| Formula | Space group | Functional | Result |
|---|---|---|---|
| scheelite zirconium germanate | - | r2SCAN | theoretical minimum direct energy gap 4.73 eV |
| Ba2ScO3I | P4/nmm | HSE06+D3 | theoretical minimum direct energy gap 4.33 eV; crystal density 5.78 g cm⁻³; energy relative to the most stable decomposition products -2 meV per atom |